GaAl3O6 [R32] was studied in WC (remark: doubtful: it includes the strain energy of another functional's geometry), where its total energy with respect to the R3-ordered phase equals 3.520 meV atom⁻¹.